monoclinic FeVMoO7 (Pm) by DFT-PBE -> density 1.57 g cm⁻³, formation energy with respect to competing phases 49 meV/atom, atomization energy per atom 5.73 eV per atom
rhombohedral YAgTe2 (R-3m) by DFT-r2SCAN -> density 6.40 g cm⁻³, atomization energy per atom 3.92 eV per atom; vs experiment: YAgTe2 (trigonal, CuScS2 type, P3m1): density 6.6 g/cm³ (X-ray)